Relaxed structures from a DFT study of interstitial H near the interface of h-BN on monolayer WSe2

They can include metastable forms and reference structures, such as a clean host or a free molecule. Learned potentials proposed many of the starting structures, and made any amorphous part.

A periodic cell (B84HN84Se32W16, net moment 1 μB), relaxed in r2SCAN+rVV10:
217
Lattice="13.1978 0 0 0 11.4296 0 0 0 16.7688" pbc="T T T"
Se 1.392 1.253 1.588
Se 4.696 1.253 1.585
Se 7.989 1.254 1.594
Se 11.294 1.253 1.584
Se 3.06 4.113 1.557
Se 6.353 4.106 1.587
Se 9.659 4.114 1.558
Se 12.951 4.106 1.584
Se 1.396 6.969 1.582
Se 4.691 6.971 1.592
Se 7.995 6.969 1.587
Se 11.289 6.97 1.59
Se 3.054 9.819 1.588
Se 6.361 9.828 1.563
Se 9.652 9.819 1.592
Se 12.958 9.828 1.557
W 3.049 0.298 3.244
W 6.334 0.276 3.248
W 9.649 0.299 3.247
W 12.935 0.278 3.243
W 1.43 3.177 3.241
W 4.684 3.161 3.244
W 8.031 3.18 3.245
W 11.284 3.161 3.243
W 3.034 5.992 3.243
W 6.349 6.013 3.246
W 9.635 5.992 3.245
W 12.949 6.013 3.242
W 1.383 8.875 3.243
W 4.734 8.894 3.247
W 7.982 8.875 3.249
W 11.333 8.893 3.246
Se 1.391 1.255 4.897
Se 4.694 1.255 4.906
Se 7.99 1.256 4.9
Se 11.296 1.255 4.904
Se 3.058 4.113 4.927
Se 6.352 4.105 4.902
Se 9.661 4.113 4.93
Se 12.952 4.105 4.9
Se 1.396 6.968 4.903
Se 4.689 6.969 4.899
Se 7.996 6.967 4.907
Se 11.291 6.969 4.898
Se 3.052 9.819 4.902
Se 6.36 9.828 4.937
Se 9.653 9.82 4.905
Se 12.96 9.829 4.93
B 4.469 1.809 8.348
B 11.069 1.809 8.345
N 12.483 2.081 8.346
B 6.355 3.443 8.343
B 12.954 3.442 8.338
N 1.171 3.713 8.341
N 7.77 3.714 8.348
B 3.997 4.258 8.343
B 10.598 4.258 8.346
B 1.641 5.074 8.338
B 8.241 5.074 8.345
N 3.055 5.348 8.348
B 1.169 7.522 8.343
N 2.584 7.796 8.35
B 3.053 9.156 8.348
B 0.698 9.973 8.347
B 11.54 10.789 8.348
B 2.582 0.176 8.365
B 9.184 0.178 8.382
N 3.997 0.447 8.368
N 10.596 0.447 8.368
B 0.228 0.993 8.353
B 6.827 0.995 8.374
N 1.642 1.264 8.383
N 8.241 1.265 8.403
N 5.884 2.081 8.357
B 2.113 2.625 8.35
B 8.713 2.626 8.358
N 3.527 2.897 8.35
N 10.126 2.897 8.354
N 5.412 4.531 8.36
N 12.01 4.53 8.359
N 9.654 5.348 8.356
B 5.883 5.891 8.367
B 12.482 5.89 8.362
N 0.698 6.162 8.355
N 7.297 6.162 8.37
B 3.526 6.707 8.355
B 10.128 6.707 8.362
N 4.941 6.98 8.395
N 11.54 6.979 8.389
B 7.77 7.522 8.365
N 9.183 7.796 8.37
B 5.41 8.338 8.374
B 12.012 8.338 8.358
N 0.227 8.611 8.353
N 6.827 8.612 8.395
B 9.656 9.156 8.363
N 4.47 9.428 8.366
N 11.069 9.428 8.358
B 7.297 9.973 8.377
N 2.111 10.245 8.364
N 8.71 10.245 8.402
B 4.938 10.789 8.362
N 6.355 11.062 8.393
N 12.953 11.062 8.353
N 2.581 0.184 11.606
N 9.187 0.182 11.608
B 3.983 0.465 11.598
B 10.613 0.46 11.598
N 0.226 1 11.611
N 6.821 1.001 11.607
B 1.637 1.275 11.609
B 8.242 1.277 11.611
N 4.465 1.817 11.6
N 11.069 1.817 11.606
B 5.871 2.099 11.595
B 12.485 2.09 11.611
N 2.109 2.633 11.611
N 8.709 2.627 11.612
B 3.518 2.907 11.606
B 10.127 2.904 11.611
N 6.351 3.448 11.6
N 12.951 3.45 11.616
B 1.166 3.722 11.614
B 7.765 3.716 11.605
N 3.994 4.264 11.607
N 10.594 4.264 11.616
B 5.404 4.533 11.601
B 12.01 4.537 11.617
N 1.638 5.081 11.615
N 8.238 5.075 11.606
B 9.653 5.349 11.613
B 3.049 5.35 11.609
N 5.88 5.894 11.6
N 12.48 5.898 11.618
B 0.697 6.169 11.616
B 7.292 6.151 11.598
N 3.523 6.711 11.606
N 10.122 6.714 11.617
B 4.93 6.971 11.598
B 11.542 6.985 11.614
N 1.171 7.53 11.616
N 7.766 7.523 11.61
B 2.581 7.8 11.612
B 9.188 7.794 11.615
N 5.409 8.341 11.61
N 12.014 8.346 11.609
B 0.232 8.619 11.613
N 3.058 9.163 11.616
N 9.659 9.162 11.609
B 4.459 9.433 11.614
B 11.086 9.435 11.599
N 0.701 9.98 11.613
B 2.111 10.254 11.611
B 8.775 10.262 11.647
N 4.936 10.798 11.609
N 11.543 10.796 11.602
B 6.311 11.115 11.649
B 12.96 11.07 11.608
B 6.804 8.555 11.65
N 7.297 9.978 11.896
H 7.301 9.979 12.938
B 2.576 0.175 14.881
B 9.18 0.18 14.917
N 3.992 0.447 14.895
N 10.59 0.447 14.895
B 0.223 0.992 14.881
B 6.822 0.998 14.924
N 1.636 1.264 14.85
N 8.235 1.264 14.88
B 4.463 1.809 14.905
B 11.065 1.809 14.898
N 5.879 2.081 14.903
N 12.477 2.08 14.886
B 2.107 2.624 14.88
B 8.708 2.627 14.893
N 3.522 2.896 14.883
N 10.121 2.896 14.886
B 6.35 3.444 14.901
B 12.949 3.441 14.891
N 1.165 3.713 14.886
N 7.765 3.714 14.894
B 3.992 4.258 14.889
B 10.593 4.258 14.891
N 5.407 4.531 14.876
N 12.005 4.53 14.874
B 1.636 5.073 14.89
B 8.237 5.074 14.902
N 3.05 5.347 14.881
N 9.649 5.347 14.889
B 5.877 5.89 14.886
B 12.477 5.889 14.874
N 0.693 6.161 14.876
N 7.292 6.162 14.895
B 3.52 6.707 14.887
B 10.124 6.705 14.897
N 4.936 6.98 14.867
N 11.535 6.979 14.858
B 1.164 7.521 14.893
B 7.767 7.518 14.939
N 2.579 7.795 14.892
N 9.178 7.795 14.922
B 5.402 8.337 14.928
B 12.007 8.337 14.891
N 0.222 8.611 14.885
N 6.822 8.612 14.95
B 3.046 9.155 14.909
B 9.653 9.153 14.941
N 4.464 9.428 14.925
N 11.063 9.428 14.909
B 0.692 9.972 14.892
N 2.106 10.244 14.881
N 8.703 10.245 14.94
B 4.929 10.789 14.939
B 11.535 10.789 14.908
N 6.35 11.061 14.948
N 12.947 11.061 14.886
B 7.291 9.973 15.018

A periodic cell (B84HN84Se32W16, charge -1), relaxed in r2SCAN+rVV10:
217
Lattice="13.1978 0 0 0 11.4296 0 0 0 16.7688" pbc="T T T"
Se 2.083 1.362 1.575
Se 5.379 1.355 1.573
Se 8.682 1.359 1.571
Se 11.979 1.356 1.574
Se 0.429 4.218 1.575
Se 3.731 4.217 1.577
Se 7.025 4.216 1.573
Se 10.329 4.217 1.574
Se 2.081 7.071 1.574
Se 5.383 7.075 1.573
Se 8.677 7.071 1.571
Se 11.981 7.077 1.574
Se 0.43 9.932 1.576
Se 3.728 9.934 1.573
Se 7.03 9.931 1.556
Se 10.326 9.933 1.572
W 0.433 0.408 3.241
W 3.73 0.407 3.239
W 7.032 0.399 3.234
W 10.33 0.406 3.238
W 2.081 3.266 3.242
W 5.38 3.261 3.241
W 8.678 3.265 3.238
W 11.978 3.262 3.24
W 0.431 6.122 3.241
W 3.733 6.122 3.241
W 7.03 6.12 3.238
W 10.332 6.122 3.238
W 2.08 8.977 3.24
W 5.387 8.984 3.234
W 8.673 8.981 3.233
W 11.978 8.981 3.241
Se 2.084 1.36 4.906
Se 5.382 1.353 4.902
Se 8.68 1.358 4.899
Se 11.977 1.356 4.905
Se 0.427 4.218 4.906
Se 3.732 4.217 4.906
Se 7.028 4.218 4.904
Se 10.328 4.217 4.903
Se 2.08 7.071 4.906
Se 5.385 7.079 4.901
Se 8.677 7.073 4.899
Se 11.98 7.076 4.905
Se 0.431 9.932 4.905
Se 3.731 9.932 4.901
Se 7.03 9.931 4.901
Se 10.323 9.932 4.901
B 2.388 0.147 8.342
B 8.986 0.146 8.293
N 3.802 0.419 8.306
N 10.402 0.419 8.306
B 6.63 0.963 8.306
N 8.043 1.234 8.322
B 4.274 1.78 8.329
B 10.873 1.779 8.342
N 5.688 2.052 8.334
B 8.515 2.594 8.343
N 9.93 2.867 8.342
B 6.159 3.412 8.344
B 3.802 4.228 8.35
N 5.216 4.5 8.338
B 8.044 5.044 8.332
N 9.458 5.317 8.34
B 5.687 5.861 8.326
N 7.101 6.133 8.301
B 9.929 6.678 8.347
N 4.744 6.949 8.341
B 7.573 7.494 8.291
N 8.987 7.767 8.318
B 5.217 8.31 8.307
N 6.63 8.581 8.261
B 2.861 9.127 8.346
B 9.459 9.127 8.304
N 4.275 9.398 8.319
N 10.874 9.399 8.335
B 0.503 9.943 8.349
B 7.102 9.943 8.264
N 1.917 10.216 8.342
N 8.517 10.216 8.259
B 4.745 10.759 8.292
B 11.344 10.759 8.328
N 6.158 11.033 8.261
N 12.758 11.032 8.347
B 0.031 0.963 8.371
N 1.445 1.235 8.378
N 12.287 2.052 8.376
B 1.917 2.595 8.375
N 3.33 2.867 8.35
B 12.758 3.412 8.379
N 0.975 3.684 8.387
N 7.574 3.683 8.352
B 10.401 4.228 8.351
N 11.815 4.501 8.363
B 1.445 5.045 8.369
N 2.859 5.317 8.359
B 12.286 5.862 8.365
N 0.503 6.133 8.357
B 3.331 6.678 8.359
N 11.343 6.95 8.37
B 0.975 7.495 8.361
N 2.389 7.767 8.367
B 11.815 8.31 8.357
N 0.032 8.582 8.354
N 7.098 9.947 11.239
B 6.629 8.594 11.426
B 8.503 10.218 11.425
B 6.161 11.029 11.427
N 8.98 0.147 11.518
N 6.627 0.962 11.521
N 7.568 7.501 11.517
N 5.216 8.316 11.52
N 9.451 9.132 11.516
N 4.745 10.762 11.519
N 2.387 0.149 11.637
B 3.804 0.419 11.601
B 10.392 0.419 11.599
B 8.039 1.236 11.556
N 4.271 1.781 11.618
N 10.867 1.781 11.636
B 5.687 2.05 11.602
N 8.511 2.598 11.617
B 3.33 2.87 11.649
B 9.924 2.87 11.638
N 6.156 3.414 11.636
B 7.569 3.688 11.636
N 10.396 4.232 11.645
B 5.215 4.504 11.645
N 8.04 5.05 11.632
B 9.453 5.322 11.635
N 5.685 5.866 11.618
N 12.282 5.865 11.648
B 7.098 6.142 11.6
N 3.329 6.683 11.638
N 9.924 6.683 11.612
B 4.745 6.958 11.602
B 11.337 6.954 11.635
N 0.97 7.498 11.649
B 2.386 7.771 11.64
B 8.98 7.773 11.552
N 11.809 8.315 11.632
B 0.025 8.586 11.649
N 2.858 9.131 11.617
B 4.274 9.403 11.555
B 10.862 9.403 11.597
N 0.499 9.947 11.647
B 1.915 10.218 11.639
N 11.338 10.763 11.614
B 12.752 11.034 11.645
N 0.028 0.965 11.652
B 1.443 1.237 11.655
B 12.281 2.053 11.653
N 1.914 2.598 11.654
N 12.754 3.415 11.654
B 0.971 3.687 11.659
N 3.8 4.232 11.652
B 11.81 4.504 11.652
N 1.442 5.049 11.655
B 2.858 5.322 11.655
B 0.499 6.137 11.655
H 7.097 9.942 13.474
B 7.097 9.94 14.689
B 0.026 0.964 14.91
N 1.438 1.237 14.902
B 10.867 1.777 14.947
N 12.282 2.054 14.899
B 1.909 2.596 14.907
B 8.504 2.579 14.924
N 3.32 2.869 14.941
N 9.923 2.865 14.922
B 12.75 3.413 14.889
N 0.966 3.685 14.884
N 7.566 3.677 14.919
B 3.794 4.227 14.938
B 10.39 4.227 14.908
N 11.807 4.501 14.898
B 1.438 5.045 14.903
N 2.849 5.316 14.92
N 9.45 5.316 14.918
B 12.276 5.864 14.898
N 0.496 6.134 14.91
B 3.327 6.677 14.929
B 9.914 6.685 14.916
N 11.336 6.95 14.892
B 0.973 7.496 14.904
N 2.385 7.767 14.898
B 11.811 8.312 14.927
N 0.03 8.582 14.914
B 2.869 9.129 14.923
B 0.503 9.944 14.925
N 1.915 10.216 14.929
N 12.759 11.033 14.938
B 2.385 0.148 14.953
B 8.983 0.127 15.044
N 3.788 0.424 15.027
N 10.406 0.421 15.022
B 6.613 0.948 15.031
N 8.037 1.227 14.955
B 4.266 1.779 14.992
N 5.676 2.056 14.992
B 6.15 3.407 14.952
N 5.206 4.497 14.954
B 8.034 5.038 14.951
B 5.68 5.857 14.989
N 7.094 6.12 15.023
N 4.733 6.94 14.982
B 7.553 7.497 15.045
N 8.979 7.768 14.958
B 5.227 8.304 15.028
B 9.45 9.14 15.031
N 4.274 9.398 14.96
N 10.879 9.398 14.986
B 4.753 10.767 15.048
B 11.342 10.759 14.987
N 6.616 8.555 15.115
N 8.537 10.217 15.116
N 6.137 11.049 15.116

A periodic cell (B84HN84Se32W16, charge -1), relaxed in r2SCAN+rVV10:
217
Lattice="13.1978 0 0 0 11.4296 0 0 0 16.7688" pbc="T T T"
Se 0.543 1.054 1.578
Se 3.843 1.057 1.584
Se 7.141 1.056 1.591
Se 10.434 1.056 1.582
Se 2.197 3.916 1.579
Se 5.494 3.913 1.587
Se 8.79 3.918 1.585
Se 12.089 3.911 1.578
Se 0.54 6.772 1.58
Se 3.844 6.772 1.59
Se 7.137 6.776 1.599
Se 10.438 6.771 1.588
Se 2.197 9.624 1.583
Se 5.498 9.63 1.598
Se 8.788 9.622 1.597
Se 12.091 9.628 1.582
W 2.192 0.102 3.246
W 12.091 0.105 3.245
W 0.545 2.961 3.243
W 3.843 2.962 3.248
W 10.442 2.961 3.246
W 2.191 5.82 3.248
W 12.091 5.816 3.247
W 0.544 8.676 3.246
W 5.492 0.106 3.257
W 8.792 0.102 3.255
W 7.145 2.962 3.253
W 5.491 5.817 3.258
W 8.79 5.82 3.256
W 3.845 8.677 3.256
W 7.142 8.676 3.263
W 10.444 8.675 3.255
Se 0.542 1.057 4.909
Se 3.835 1.06 4.916
Se 7.142 1.057 4.92
Se 10.442 1.06 4.913
Se 2.192 3.914 4.911
Se 5.49 3.908 4.918
Se 8.797 3.913 4.917
Se 12.092 3.909 4.91
Se 0.539 6.773 4.912
Se 3.837 6.769 4.918
Se 7.138 6.771 4.926
Se 10.444 6.769 4.917
Se 2.189 9.627 4.915
Se 5.492 9.631 4.926
Se 8.795 9.626 4.924
Se 12.097 9.632 4.914
B 9.421 0.231 8.344
N 4.237 0.505 8.348
N 10.837 0.505 8.347
B 0.466 1.05 8.336
B 7.064 1.047 8.325
N 1.88 1.322 8.336
N 8.479 1.321 8.32
B 4.708 1.865 8.333
B 11.306 1.865 8.334
N 6.121 2.138 8.321
N 12.721 2.139 8.333
B 2.351 2.683 8.339
B 8.948 2.682 8.326
N 3.765 2.955 8.32
N 10.364 2.955 8.313
B 6.592 3.499 8.34
N 8.006 3.77 8.337
B 4.238 4.316 8.333
B 10.835 4.316 8.33
N 5.65 4.588 8.344
B 1.881 5.132 8.348
B 8.477 5.132 8.34
N 3.294 5.403 8.326
N 9.893 5.404 8.319
B 6.123 5.949 8.343
B 12.721 5.949 8.348
N 7.536 6.219 8.34
B 3.768 6.765 8.328
B 10.363 6.766 8.326
N 5.18 7.036 8.32
N 11.779 7.037 8.325
B 1.41 7.581 8.333
B 8.006 7.582 8.338
N 2.823 7.853 8.322
N 9.422 7.853 8.318
B 5.653 8.398 8.338
B 12.249 8.398 8.331
N 0.467 8.67 8.317
N 7.065 8.669 8.301
B 3.296 9.214 8.343
B 9.891 9.214 8.341
N 4.707 9.486 8.337
N 11.307 9.486 8.342
B 0.939 10.031 8.335
B 7.536 10.027 8.338
N 2.352 10.304 8.348
N 8.951 10.303 8.34
B 5.18 10.845 8.342
B 11.778 10.846 8.346
N 6.593 11.118 8.318
N 13.193 11.119 8.331
B 2.824 0.233 8.351
B 13.192 3.5 8.351
N 1.407 3.771 8.352
N 12.25 4.589 8.351
N 0.938 6.22 8.352
N 9.425 0.245 11.54
N 7.066 1.064 11.538
N 8.484 5.13 11.537
B 7.546 6.239 11.525
N 3.754 6.764 11.539
N 10.37 6.762 11.539
B 5.177 7.059 11.523
N 8.022 7.568 11.485
B 9.404 7.847 11.526
N 5.624 8.397 11.479
N 3.281 9.216 11.54
B 4.712 9.473 11.523
N 7.542 10.058 11.483
B 8.93 10.309 11.525
B 6.608 11.116 11.524
N 2.822 0.235 11.605
B 4.245 0.5 11.6
B 10.832 0.509 11.582
N 0.466 1.051 11.612
B 1.882 1.321 11.613
B 8.479 1.327 11.552
N 4.709 1.87 11.606
N 11.309 1.87 11.599
B 6.125 2.146 11.581
B 12.721 2.139 11.61
N 2.352 2.684 11.616
N 8.953 2.689 11.578
B 3.769 2.958 11.611
B 10.365 2.958 11.589
N 6.594 3.507 11.591
N 13.194 3.5 11.612
B 1.41 3.772 11.613
B 8.01 3.778 11.57
N 4.236 4.319 11.602
N 10.839 4.316 11.587
B 5.655 4.604 11.595
B 12.25 4.589 11.601
N 1.877 5.132 11.604
B 3.293 5.409 11.583
B 9.893 5.407 11.553
N 12.721 5.948 11.6
N 6.121 5.956 11.576
B 0.935 6.222 11.6
B 11.774 7.037 11.581
N 1.401 7.582 11.59
B 2.818 7.856 11.555
N 12.245 8.399 11.601
B 0.458 8.671 11.6
N 9.888 9.217 11.578
B 11.291 9.486 11.598
N 0.931 10.032 11.605
B 2.348 10.302 11.585
N 5.179 10.849 11.576
N 11.775 10.849 11.603
B 13.187 11.119 11.61
B 7.061 8.674 11.915
H 7.056 8.674 13.129
B 2.836 0.231 14.875
B 9.427 0.228 14.92
N 4.25 0.501 14.898
N 10.843 0.502 14.869
B 0.476 1.048 14.867
B 7.074 1.043 14.94
N 1.891 1.32 14.873
N 8.488 1.32 14.916
B 4.719 1.863 14.891
B 11.314 1.863 14.867
N 6.133 2.135 14.899
N 12.73 2.137 14.867
B 2.362 2.682 14.869
B 8.957 2.682 14.883
N 3.776 2.954 14.889
N 10.373 2.954 14.884
B 0.004 3.499 14.852
B 6.603 3.498 14.881
N 1.418 3.771 14.854
N 8.016 3.773 14.878
B 4.249 4.316 14.889
B 10.843 4.316 14.878
N 5.662 4.589 14.896
N 12.259 4.588 14.853
B 1.892 5.132 14.861
B 8.485 5.136 14.923
N 3.306 5.405 14.896
N 9.901 5.404 14.919
B 12.729 5.949 14.859
N 0.948 6.22 14.856
B 3.781 6.766 14.941
B 10.369 6.767 14.941
N 11.786 7.037 14.896
B 1.421 7.58 14.882
N 2.835 7.852 14.922
B 12.257 8.398 14.89
N 0.476 8.669 14.89
B 3.311 9.212 14.928
N 11.313 9.484 14.899
B 0.95 10.029 14.874
N 2.365 10.3 14.876
B 11.786 10.844 14.873
N 0.005 11.117 14.873
B 6.134 5.95 14.976
N 7.547 6.224 15.011
N 5.194 7.039 15.035
N 9.427 7.854 15.037
B 9.898 9.213 14.979
N 4.722 9.482 15.02
N 8.955 10.3 15.012
B 5.192 10.842 14.981
N 6.604 11.113 15.037
B 8.011 7.587 15.136
B 5.67 8.398 15.138
B 7.543 10.021 15.137
N 7.076 8.668 15.355

A periodic cell (B84HN84Se32W16, charge -1), relaxed in r2SCAN+rVV10:
217
Lattice="13.1978 0 0 0 11.4296 0 0 0 16.7688" pbc="T T T"
Se 0.458 1.104 1.576
Se 3.756 1.107 1.572
Se 7.058 1.103 1.556
Se 10.354 1.107 1.573
Se 2.111 3.964 1.576
Se 5.407 3.956 1.574
Se 8.71 3.961 1.572
Se 12.007 3.958 1.575
Se 0.457 6.821 1.575
Se 3.76 6.818 1.577
Se 7.054 6.818 1.573
Se 10.357 6.819 1.574
Se 2.109 9.673 1.575
Se 5.411 9.677 1.573
Se 8.705 9.673 1.571
Se 12.009 9.679 1.574
W 2.109 0.15 3.24
W 5.415 0.157 3.234
W 8.701 0.154 3.234
W 12.006 0.154 3.241
W 0.461 3.01 3.241
W 3.758 3.009 3.239
W 7.06 3 3.235
W 10.358 3.009 3.239
W 2.109 5.869 3.242
W 5.408 5.863 3.241
W 8.706 5.868 3.239
W 12.007 5.865 3.241
W 0.459 8.725 3.241
W 3.761 8.724 3.242
W 7.057 8.722 3.238
W 10.36 8.724 3.239
Se 0.459 1.104 4.905
Se 3.759 1.105 4.901
Se 7.058 1.103 4.902
Se 10.351 1.105 4.902
Se 2.111 3.963 4.906
Se 5.41 3.954 4.902
Se 8.708 3.961 4.9
Se 12.005 3.958 4.905
Se 0.456 6.821 4.906
Se 3.76 6.818 4.906
Se 7.056 6.82 4.904
Se 10.356 6.819 4.904
Se 2.109 9.674 4.905
Se 5.412 9.681 4.901
Se 8.705 9.675 4.899
Se 12.008 9.678 4.905
B 2.845 0.217 8.346
B 9.443 0.217 8.305
N 4.259 0.488 8.316
N 10.858 0.488 8.334
B 0.488 1.033 8.348
B 7.086 1.033 8.261
N 1.902 1.305 8.342
N 8.502 1.305 8.258
B 4.73 1.849 8.291
B 11.329 1.849 8.328
N 6.142 2.123 8.259
N 12.742 2.122 8.348
B 2.373 2.666 8.341
B 8.971 2.666 8.291
N 3.786 2.938 8.305
N 10.386 2.938 8.305
B 6.614 3.482 8.306
N 8.028 3.754 8.319
B 4.258 4.299 8.329
B 10.857 4.299 8.343
N 5.672 4.572 8.337
B 8.5 5.114 8.341
N 3.315 5.387 8.348
N 9.914 5.387 8.341
B 6.144 5.931 8.345
B 3.787 6.748 8.349
N 5.201 7.02 8.338
B 8.029 7.563 8.332
N 9.442 7.837 8.341
B 5.672 8.381 8.324
N 7.086 8.652 8.3
B 9.913 9.198 8.347
N 4.729 9.468 8.337
B 7.558 10.014 8.29
N 8.972 10.287 8.32
B 5.201 10.829 8.303
N 6.614 11.1 8.257
B 0.016 3.483 8.371
N 1.429 3.754 8.376
N 12.271 4.572 8.38
B 1.901 5.114 8.373
B 12.743 5.931 8.381
N 0.959 6.203 8.386
N 7.558 6.203 8.35
B 10.385 6.748 8.351
N 11.8 7.02 8.363
B 1.43 7.564 8.368
N 2.844 7.837 8.359
B 12.27 8.381 8.364
N 0.487 8.653 8.357
B 3.316 9.197 8.359
N 11.327 9.469 8.368
B 0.96 10.014 8.361
N 2.373 10.287 8.37
B 11.8 10.83 8.355
N 0.016 11.102 8.353
N 7.083 1.039 11.238
B 8.488 1.31 11.425
B 6.146 2.121 11.425
B 6.614 11.117 11.424
N 9.436 0.225 11.517
N 4.73 1.855 11.518
N 8.966 2.669 11.518
N 6.612 3.484 11.521
N 7.553 10.023 11.516
N 5.201 10.838 11.518
N 2.843 0.223 11.616
B 4.259 0.495 11.554
B 10.847 0.496 11.598
N 0.484 1.039 11.647
B 1.9 1.31 11.639
N 11.323 1.855 11.615
B 12.737 2.127 11.646
N 2.372 2.671 11.636
B 3.789 2.941 11.6
B 10.377 2.941 11.6
B 8.024 3.758 11.556
N 4.257 4.303 11.617
N 10.852 4.303 11.637
B 5.672 4.572 11.602
N 8.496 5.12 11.618
B 3.315 5.392 11.648
B 9.909 5.392 11.639
N 6.141 5.936 11.635
B 7.555 6.21 11.636
N 10.382 6.754 11.646
B 5.2 7.026 11.644
N 8.025 7.573 11.632
B 9.438 7.844 11.635
N 5.67 8.388 11.617
N 12.267 8.387 11.648
B 7.083 8.664 11.599
N 3.315 9.205 11.637
N 9.909 9.205 11.613
B 4.73 9.48 11.601
B 11.323 9.476 11.636
N 0.955 10.02 11.649
B 2.371 10.293 11.639
B 8.966 10.295 11.552
N 11.794 10.837 11.633
B 0.011 11.109 11.649
N 0.013 3.487 11.653
B 1.429 3.759 11.654
B 12.266 4.575 11.654
N 1.899 5.12 11.653
N 12.739 5.937 11.654
B 0.956 6.209 11.658
N 3.785 6.754 11.65
B 11.796 7.026 11.653
N 1.428 7.571 11.655
B 2.843 7.844 11.654
B 0.484 8.66 11.655
H 7.104 1.037 13.473
B 7.096 1.036 14.688
B 2.866 0.225 14.921
B 0.501 1.04 14.925
N 1.912 1.311 14.927
N 12.755 2.129 14.939
B 0.023 3.489 14.91
N 1.435 3.762 14.904
N 12.279 4.579 14.899
B 1.906 5.121 14.908
B 8.501 5.105 14.927
N 3.317 5.394 14.941
N 9.92 5.391 14.926
B 6.147 5.933 14.95
B 12.747 5.938 14.89
N 0.963 6.21 14.886
N 7.563 6.202 14.921
B 3.791 6.753 14.937
B 10.387 6.752 14.91
N 11.804 7.026 14.9
B 1.435 7.571 14.904
N 2.846 7.841 14.919
N 9.447 7.841 14.919
B 12.273 8.389 14.9
N 0.493 8.66 14.911
B 3.324 9.202 14.929
B 9.911 9.211 14.917
N 11.333 9.476 14.896
B 0.971 10.021 14.904
N 2.382 10.292 14.895
B 11.808 10.837 14.931
N 0.028 11.108 14.917
B 9.447 0.236 15.034
N 4.27 0.494 14.959
N 10.876 0.493 14.992
B 4.751 1.863 15.045
B 11.339 1.855 14.991
B 2.382 2.674 14.952
B 8.98 2.653 15.05
N 3.785 2.949 15.024
N 10.404 2.947 15.028
B 6.61 3.473 15.028
N 8.034 3.752 14.959
B 4.263 4.305 14.989
B 10.864 4.302 14.95
N 5.673 4.582 14.987
N 5.203 7.022 14.953
B 8.031 7.564 14.952
B 5.677 8.383 14.989
N 7.091 8.645 15.023
N 4.73 9.466 14.984
B 7.55 10.023 15.043
N 8.976 10.293 14.956
B 5.224 10.83 15.028
N 8.534 1.313 15.122
N 6.134 2.144 15.11
N 6.614 11.081 15.113
